DFT results

crystal	symmetry	system	method	remark	result
α-Al2O3	R-3c	C on Al's site next to Zn on Al's site, charge 0, atom: O with 1 C at 1.28 Å, 1 Zn at 2.06 Å and 1 Al at 2.20 Å, 1.3 Å from the defect	PBEsol ΔSCF on r²SCAN geometries	such values missed their lab check	O 1s core-level shift relative to the perfect crystal 2.06 eV
ScF3(100) at its fivefold site	-	reaction Sc(CO)2* + 3 F* → Sc vacancy + ScF3(CO)2(g) at a top Sc atom (originally bonded to 5 F), 1.62 nm² cell	RPBE//r²SCAN+rVV10	not checked against measurements; a state may be metastable; the vacancy's form may be peculiar to r2SCAN+rVV10	desorption energy of the etching product 2.76 eV